We ran r²SCAN on Li₉BiSb₂(001) surface (#71) (film 6.9 angstroms in thickness) and found that its ionisation energy is 4.1 eV.

When niobium incorporated on the zirconium sublattice in HfZrO (#14) (1 of 8 replaced) is calculated with r2SCAN+SOC, the density of states within about 0.4 eV of the Fermi energy is 0.344 states/eV per atom.